We ran WC on cubic perovskite barium metagermanate (Pm-3m) (started as C2/m) and found that its E_f is -2.27 eV atom⁻¹.

We ran GGA-PBE on the zirconium niobium oxide Zr3NbO8 (Amm2) (remark: doubtful: it includes the strain energy of another functional's geometry) and found that its E_f is -3.06 eV atom⁻¹.

When MgPbSSe (R3m) is calculated with DFT-LDA, the E_f is -0.83 eV atom⁻¹.

When WPI (P-6m2) is calculated with GGA-PBE (remark: doubtful: it includes the strain energy of another functional's geometry), the E_f is 0.35 eV atom⁻¹.